First-principles data

r²SCAN gives orthorhombic Mg2Cu2SbP in Pmc2_1 a volume per atom of 17.2 Å³/atom.